DFT results

r²SCAN gives ordered Hg0.75Zn0.25S0.5Te0.5 (Cm) a highest Γ-point phonon frequency of the simulation cell of 264.5 cm⁻¹.

PET-MAD-S 1.6 (machine-learned potential) gives the (001) C49 titanium disilicide surface (8.9 Å thin film) an E_surf of 1.88 J/m2.

r²SCAN predicts that the (11-20) ordered GaAs0.5Sb0.5 surface (R3m) (6.3 Å thin film) (remark: doubtful: it includes the strain energy of another functional's geometry) has an E_surf of 0.61 J/m2.

GGA-PBEsol gives Ag8GaLi4Zn3 (Pm-3m) a ρ of 7.990 g/cm³, a mean nearest-neighbor separation of 2.687 Å, a length of lattice vector a of 6.218 Å, an average distance from Ga to its 8 nearest neighbors of 2.702 Å and an average distance from Zn to its 8 nearest neighbors of 2.689 Å.

r²SCAN gives a neutral C interstitial in rock-salt HfN (Fm-3m) (32-atom cell, N-rich) (remark: doubtful: it includes the strain energy of another functional's geometry) a defect formation energy of 4.46 eV.

vdW-DF-cx predicts that the (111) CuRu3 surface (Pm-3m) (4.3 Å thin film) has a work function Φ of 5.07 eV.

GGA-PBE predicts that the (100) FeMnNi2 surface (I-4m2) (5.3 Å thin film) has a spin polarisation near the Fermi level of -46.64 % and a maximum site-projected spin moment of 3.789 μ_B.

GGA-PBEsol gives a La_i^{×} center in ThCr2Si2-type As2LaPd2 (calculated in a cell of 25 atoms) a near-Fermi-level density of states (DOS, window half-width ≈ 0.4 eV) of 0.368 states/eV per atom.